SrCaSSe [R3m]
functional: GGA-PBEsol
computed minimum vertical band gap: 2.707 eV

LaScPt<sub>2</sub>Ga<sub>2</sub> [P-3m1]
functional: r2SCAN meta-GGA
D<sub>calc</sub>: 9.898 g cm⁻³
average nearest-neighbor distance: 2.740 Å
lattice parameter along the a axis: 4.426 Å
c: 7.054 Å
mean distance d<sub>avg</sub> of the 14 nearest atoms from the La site: 3.350 Å

PtSi<sub>4</sub>C<sub>4</sub>Sn [P3m1], +0.5% (11-20) biaxial strain
functional: HSE06 hybrid DFT
V/N: 12.7 Å³/atom

LiRuBi<sub>2</sub>O<sub>6</sub> [R3]
functional: r2SCAN+SOC
remark: not the ground state
largest local magnetic moment (spin contribution): 1.946 μ_B
maximum absolute site-resolved orbital moment m<sub>orb</sub>: 0.022 μ_B

SnBi4S7 [P-3m1]
functional: r2SCAN+SOC
computed minimum vertical band gap: 0.345 eV

PtNi<sub>2</sub>Al<sub>3</sub> [P4/mmm]
functional: r2SCAN meta-GGA
V/N: 12.6 Å³/atom

W2GeSi3 [P4/nmm]
functional: TM
computed bandgap energy: 0.00 eV

Y<sub>2</sub>GeS [R-3m]
functional: WC
ΔE<sub>f</sub>: -1.57 eV atom⁻¹